Computed values

Crystal  Functional  Shortest interatomic distance across the interface [Å]  Interface dipole [eV]
ZnTe(110) with a TiSe2(0001) overlayer  r2SCAN+rVV10  3.46  0.259